amorphous Al2O3 with 7.2 F per nm², C atom (bonded to H, 2 C and Mg; C-C 1.40 to 1.43 Å, C-Mg 2.42 Å) of intact adsorbed MgCp2, coverage 0.90 per nm² by r²SCAN ΔSCF on r²SCAN+rVV10 geometries (remark: not checked against measurements; one small patch, and a learned potential made the glass; the surface is metastable, as it has a lower form; partly dissociated, with a bond stretched by over 18%; a bond of the surface opens) → core-level C 1s binding-energy shift (relative to C bonded to H, 2 C and Mg in gaseous MgCp2) 0.85 eV, initial-state part of the C 1s shift (relative to C bonded to H, 2 C and Mg in gaseous MgCp2) 1.55 eV, final-state (screening) part of the C 1s shift (relative to C bonded to H, 2 C and Mg in gaseous MgCp2) -0.70 eV
bare m-ZrO2(-111) surface, C atom (in C2H5; bonded to 3 H and C) of the adsorbed product of the step ZnEt* → Zn* + Et* (earlier: ZnEt2 dissociates at its bond to Et), at a coverage of 0.75/nm² by PBEsol ΔSCF on r²SCAN+rVV10 geometries (remark: not checked against measurements; the product may have lower forms) → core-level C 1s binding-energy shift (relative to C bonded to 3 H and C in gaseous ZnEt2) -1.05 eV
clean (101)-oriented anatase-type TiO2 surface, C atom (bonded to H and 2 C; one of 5 alike) of intact adsorbed aniline, at a coverage of 0.86/nm² by r²SCAN ΔSCF on r²SCAN+rVV10 geometries (remark: not checked against measurements) → core-level C 1s binding-energy shift (relative to C bonded to H and 2 C in gaseous aniline, a mean over 5 such atoms) 0.11 eV, initial-state part of the C 1s shift (relative to C bonded to H and 2 C in gaseous aniline, a mean over 5 such atoms) 1.21 eV, final-state (screening) part of the C 1s shift (relative to C bonded to H and 2 C in gaseous aniline, a mean over 5 such atoms) -1.10 eV
Ru(0001)-p(2×2)-O (θ = 1/4, hcp sites), C atom (bonded to 3 H and C; 2.6 Å above the adsorbate-free surface's top heavy atom; one of 2 alike) of intact adsorbed SiH2(NEt2)2, at a coverage of 0.57/nm² by RPBE ΔSCF on r²SCAN+rVV10 geometries (remark: not checked against measurements; partly dissociated, with a bond stretched by over 18%; at best metastable, as a reacted form is lower; a bond of the surface opens) → core-level C 1s binding-energy shift (relative to C bonded to 3 H and C in gaseous SiH2(NEt2)2, after adding the adsorbate-free surface's work function) -0.62 eV
TMS-functionalized α-cristobalite SiO2(101) with 2.4 O-TMS and 2.4 OH per nm², C atom (in a molecule with no bond to the surface; bonded to 2 H and 2 C) of intact adsorbed (3-aminopropyl)triethoxysilane, at a coverage of 0.61/nm² by PBEsol ΔSCF on r²SCAN+rVV10 geometries (remark: not checked against measurements; one of several forms of this termination) → core-level C 1s binding-energy shift (relative to C bonded to 2 H and 2 C in gaseous APTES) -0.54 eV
clean NiSi(010) (Pnma setting, b the shortest axis), C atom (bonded to 3 H and Si; one of 3 alike) of intact adsorbed SiMe3(OH), at a coverage of 0.89/nm² by PBEsol ΔSCF on r²SCAN+rVV10 geometries (remark: not checked against measurements; the thin slab distorts; the surface is metastable, as it has a lower form; the hole is probably overscreened in this small cell) → core-level C 1s binding-energy shift (relative to C bonded to 3 H and Si in gaseous SiMe3(OH), after adding the adsorbate-free surface's work function) -0.49 eV
Si(100)-(2×1):H,NH2 with one of each on every dimer and all NH2 along the same edge of the row, C atom (in C5H2F6O2; bonded to H and 2 C) of reacted hexafluoroacetylacetone (enol) (inserted into a surface Si-Si bond), at a coverage of 0.85/nm² by HSE06 ΔSCF on r²SCAN+rVV10 geometries (remark: not checked against measurements; other products may be lower) → core-level C 1s binding-energy shift (relative to C bonded to H and 2 C in gaseous Hhfac) -2.63 eV
pristine molybdenum (110) substrate, C atom (in C8H13Pt; bonded to H, 2 C and Pt, and to Mo of the surface) of the adsorbed product of the step Pt(MeCp)Me3 → Pt(MeCp)Me2* + Me*, at a coverage of 0.89/nm² by RPBE ΔSCF on r²SCAN+rVV10 geometries (remark: not checked against measurements; the product may have lower forms) → core-level C 1s binding-energy shift (relative to C bonded to H, 2 C and Pt in gaseous Pt(MeCp)Me3, C-C 1.43 Å, C-Pt 2.33 Å, after adding the adsorbate-free surface's work function) -1.11 eV
pristine tantalum (110) substrate, C atom (in C2H6Ga; bonded to 3 H and Ga) of the adsorbed product of the step GaMe3 → GaMe2* + Me*, at a coverage of 0.81/nm² by r²SCAN ΔSCF on r²SCAN+rVV10 geometries (remark: not checked against measurements; the product may have lower forms) → core-level C 1s binding-energy shift (relative to C bonded to 3 H and Ga in gaseous GaMe3, after adding the adsorbate-free surface's work function) -1.15 eV, initial-state part of the C 1s shift (relative to C bonded to 3 H and Ga in gaseous GaMe3, after adding the adsorbate-free surface's work function) 1.01 eV, final-state (screening) part of the C 1s shift (relative to C bonded to 3 H and Ga in gaseous GaMe3, after adding the adsorbate-free surface's work function) -2.16 eV
bare Ir(111), C atom (in C8H13Pt; bonded to H, 2 C and Pt; one of 2 alike) of the adsorbed product of the step Pt(MeCp)Me3 → Pt(MeCp)Me2* + Me*, coverage 0.98 per nm² by RPBE ΔSCF on r²SCAN+rVV10 geometries (remark: not checked against measurements; the product may have lower forms) → core-level C 1s binding-energy shift (relative to C bonded to H, 2 C and Pt in gaseous Pt(MeCp)Me3, C-C 1.43 Å, C-Pt 2.33 Å, after adding the adsorbate-free surface's work function) -0.51 eV
hydroxylated monoclinic HfO2(-111) slab carrying 2.3 terminal OH groups, 2.3 bridging OH groups and 2.3 H2O molecules per square nanometer of surface, C atom (in C4H13N2Si; bonded to 3 H and N; one of 4 alike) of the adsorbed product of the step O-H* + SiH(NMe2)3 → O-SiH(NMe2)2* + HNMe2, at a coverage of 0.76/nm² by PBEsol ΔSCF on r²SCAN+rVV10 geometries (remark: not checked against measurements; the product may have lower forms) → core-level C 1s binding-energy shift (relative to C bonded to 3 H and N in gaseous SiH(NMe2)3) -0.90 eV
clean AlN(10-10) surface, C atom (in C5H2F5O2; bonded to 3 F and C) of reacted hexafluoroacetylacetone (enol) (split into C5H2F5O2 (on Al and N) and F (on Al)), at a coverage of 1.08/nm² by PBEsol ΔSCF on r²SCAN+rVV10 geometries (remark: not checked against measurements; other products may be lower; less sure, as electrons probably drifted into a level that the hole pulls down) → core-level C 1s binding-energy shift (relative to C bonded to 3 F and C in gaseous Hhfac, 1.34, 1.34, 1.34 and 1.52 Å from its heavy neighbours) -1.79 eV
GaN(10-10), with one NH2 on each top Ga and one H on each top N, C atom (in C6H18HfN3; bonded to 3 H and N; one of 6 alike) of the adsorbed product of the step N-H* + Hf(NMe2)4 → N-Hf(NMe2)3* + HNMe2, coverage 1.01 per nm² by HSE06 ΔSCF on r²SCAN+rVV10 geometries (remark: not checked against measurements; the product may have lower forms) → core-level C 1s binding-energy shift (relative to C bonded to 3 H and N in gaseous Hf(NMe2)4, a mean over 8 such atoms) -1.51 eV
TaN(100) (cubic, clean, distorted), C atom (bonded to H and 3 F) of intact adsorbed CHF3, at a coverage of 0.65/nm² by r²SCAN ΔSCF on r²SCAN+rVV10 geometries (remark: not checked against measurements; the thin slab distorts; the surface is metastable, as it has a lower form; the slab is probably too thin, so it may be 0.4 eV off) → core-level C 1s binding-energy shift (relative to C bonded to H and 3 F in gaseous CHF3, after adding the adsorbate-free surface's work function) -2.72 eV, initial-state part of the C 1s shift (relative to C bonded to H and 3 F in gaseous CHF3, after adding the adsorbate-free surface's work function) 0.54 eV, final-state (screening) part of the C 1s shift (relative to C bonded to H and 3 F in gaseous CHF3, after adding the adsorbate-free surface's work function) -3.26 eV
nitrided SiO2 film on a 4H-SiC(11-20) substrate, C atom (bonded to 4 Si at 1.83 to 1.91 Å; 2.2 Å from the defect's centre; 2.2 Å into the 4H-SiC from the interface) at interstitial H (charge -1; 3.7 Å into the 4H-SiC from the interface) in a stack by r²SCAN ΔSCF on HSE06 geometries (remark: atoms' shifts narrowly missed their lab check; one small model of the interface) → core-level C 1s binding-energy shift (relative to the same atom without the defect) -0.69 eV
cubic InP (F-43m), nearest-neighbor Sn_{In}–C_{P} pair, charge 0, atom: C with 1 Sn at 2.18 Å and 3 In at 2.27 Å, part of the defect by PBEsol ΔSCF on r²SCAN geometries (remark: such values missed their lab check; one k-point can split like atoms by about 0.3 eV) → core-level C 1s binding-energy shift (relative to C on P's site at charge -1) 0.60 eV
wurtzite ZnO(10-10) bearing 11.9 F per nm² after fluorination, C atom (bonded to 3 H and C) of intact adsorbed EtOH, at a coverage of 0.75/nm² by r²SCAN ΔSCF on r²SCAN+rVV10 geometries (remark: not checked against measurements; the surface is metastable, as it has a lower form) → core-level C 1s binding-energy shift (relative to C bonded to 3 H and C in gaseous EtOH) 0.09 eV, initial-state part of the C 1s shift (relative to C bonded to 3 H and C in gaseous EtOH) 1.15 eV, final-state (screening) part of the C 1s shift (relative to C bonded to 3 H and C in gaseous EtOH) -1.06 eV
pristine copper (100) substrate, C atom (bonded to H and 2 O) of intact adsorbed HCOOH, at a coverage of 0.99/nm² by RPBE ΔSCF on r²SCAN+rVV10 geometries (remark: not checked against measurements) → core-level C 1s binding-energy shift (relative to C bonded to H and 2 O in gaseous HCOOH, after adding the adsorbate-free surface's work function) -3.63 eV
clean InAs(110) surface, C atom (in C2H6N; bonded to 3 H and N; one of 2 alike) of the adsorbed product of the step Hf(NMe2)4 → Hf(NMe2)3* + NMe2*, at a coverage of 0.64/nm² by r²SCAN ΔSCF on r²SCAN+rVV10 geometries (remark: not checked against measurements; the product may have lower forms) → core-level C 1s binding-energy shift (relative to C bonded to 3 H and N in gaseous Hf(NMe2)4, a mean over 8 such atoms) -1.52 eV, initial-state part of the C 1s shift (relative to C bonded to 3 H and N in gaseous Hf(NMe2)4, a mean over 8 such atoms) 0.13 eV, final-state (screening) part of the C 1s shift (relative to C bonded to 3 H and N in gaseous Hf(NMe2)4, a mean over 8 such atoms) -1.65 eV
pristine palladium (111) substrate, C atom (in C6H18N3Si; bonded to 3 H and N; 4.7 Å above the adsorbate-free surface's top heavy atom; one of 5 alike) of reacted SiH(NMe2)3 (split into C6H18N3Si (on Pd) and H (on Pd)), at a coverage of 0.95/nm² by r²SCAN ΔSCF on r²SCAN+rVV10 geometries (remark: not checked against measurements; other products may be lower; the hole is probably overscreened in this small cell; a charge-transfer final state, so the main line may lie higher) → core-level C 1s binding-energy shift (relative to C bonded to 3 H and N in gaseous SiH(NMe2)3, after adding the adsorbate-free surface's work function) 0.25 eV, final-state (screening) part of the C 1s shift (relative to C bonded to 3 H and N in gaseous SiH(NMe2)3, after adding the adsorbate-free surface's work function) -1.56 eV
4H-SiC (P6_3mc), nearest-neighbor H_{i}–Sc_{Si} pair, 4H polytype, charge 0, on the Si site with 4 C at 1.88 to 1.89 Å, atom: C with 3 Si at 1.83 to 1.84 Å and 1 Sc at 2.11 Å, 2.1 Å from the defect by HSE06 ΔSCF on r²SCAN geometries (remark: such values missed their lab check) → core-level C 1s binding-energy shift (relative to the same site in the perfect crystal) -0.94 eV, core-level C 1s binding-energy shift (relative to the mean over C's sites in the perfect crystal) -0.96 eV
clean Cu2O(111) surface, C atom (in C4H10Ga; bonded to 3 H and C; one of 2 alike) of reacted GaEt3 (split into C4H10Ga (on O) and C2H5CuO (with CuO from the slab, with no bond to the surface)), at a coverage of 0.81/nm² by PBEsol ΔSCF on r²SCAN+rVV10 geometries (remark: not checked against measurements; another termination may be more stable; the surface is metastable, as it has a lower form; includes a rearrangement of the slab; other products may be lower) → core-level C 1s binding-energy shift (relative to C bonded to 3 H and C in gaseous GaEt3) -0.87 eV
ordered Hf0.5Zr0.5O2 (Pc), nearest-neighbor W_{Hf}–C_{O} pair, polar orthorhombic phase, Hf and Zr in alternate (001) planes, charge 0, on the O site with 2 Hf at 2.04 to 2.13 Å and 1 Zr at 2.17 Å, atom: C with 1 W at 1.78 Å, 1 Hf at 2.28 Å and 1 Zr at 2.31 Å, part of the defect by PBEsol ΔSCF on r²SCAN geometries (remark: such values missed their lab check) → core-level C 1s binding-energy shift (relative to C on O's site at charge -2) 1.65 eV